DFT results

With Boltzmann equation in the hybrid HSE06, with V's mass set to 24.3, we obtain for Mg4VO5 (space group #12) (temperature: 300, mass of: V, mass: 24.3) (remark: without scattering by spins) a lattice thermal conductivity along the b axis at 300 K from the Boltzmann transport equation in HSE06 with the atomic mass of one element changed of 37.33 W/m·K and a κ_ph parallel to c at 300 K from the Peierls–Boltzmann equation at the HSE06 level, with one element assigned a different mass of 30.55 W/m·K.

With Boltzmann equation in the hybrid HSE06, with V's mass set to 24.3, we obtain for Mg2VO3 (space group #164) (temperature: 300, mass of: V, mass: 24.3) (remark: without scattering by spins) a lattice thermal conductivity along the b axis at 300 K from the Boltzmann transport equation in HSE06 with the atomic mass of one element changed of 39.05 W/m·K and a κ_ph parallel to c at 300 K from the Peierls–Boltzmann equation at the HSE06 level, with one element assigned a different mass of 40.82 W/m·K.

Calculations on Y5CuS4 (space group #87) (temperature: 300, mass of: Cu, mass: 254.0) with Boltzmann equation in the hybrid HSE06, with Cu's mass set to 254 (remark: without scattering by electrons; metallic, and in good metals electrons carry most of the heat; the lattice part leaves out scattering by electrons, so may be too high) yield a lattice thermal conductivity along the b axis at 300 K from the Boltzmann transport equation in HSE06 with the atomic mass of one element changed of 8.91 W/m·K and a κ_ph parallel to c at 300 K from the Peierls–Boltzmann equation at the HSE06 level, with one element assigned a different mass of 12.46 W/m·K.

With Boltzmann equation in the hybrid HSE06, with O's mass set to 100, we obtain for V8O (space group P42/mnm) (temperature: 300, mass of: O, mass: 100.0) (remark: without scattering by electrons; metallic, and in good metals electrons carry most of the heat; the lattice part leaves out scattering by electrons, so may be too high) a lattice thermal conductivity along the b axis at 300 K from the Boltzmann transport equation in HSE06 with the atomic mass of one element changed of 14.90 W/m·K and a κ_ph parallel to c at 300 K from the Peierls–Boltzmann equation at the HSE06 level, with one element assigned a different mass of 31.17 W/m·K.